Simulation summary

According to PBE, Sn$_{7}$Ge$_{3}$Si$_{2}$ (P3m1, trigonal) (uniaxial [1$\bar{1}$00] strain of -2.4%) has a V/N of 30 Å3/atom.

At the PET-OMat-S (machine-learned potential) level, hexagonal GaTe (P63/mmc) (remark: doubtful: it includes the strain energy of another functional's geometry) shows an enthalpy of formation of -0.4 eV/atom. Experiment gives GaTe (C2/m) a formation enthalpy of -78.8 kJ/mol (298 K, calorimetry).